DFT results

NiAl [No. 221], one He atom captured by the Al monovacancy, He with 7 Al and 7 Ni neighbors, one Ni leaving its site to form the antisite Ni_Al
functional: r²SCAN
minimum He-Al distance: 2.42 Å
minimum He-Ni distance: 2.45 Å
off-center displacement of He from the vacancy at the nearest ideal Ni site: 0.02 Å